Ga3AlP4 (space group P-43m), Ir on Ga's site, an ordered alloy by r2SCAN meta-GGA (remark: this charge state isn't settled) => Bader charge of the Ir atom (defect charge 0) -0.18 e, Bader charge of the Ir atom (defect charge -1) -0.19 e, Bader charge of the Ir atom (defect charge -2) -0.32 e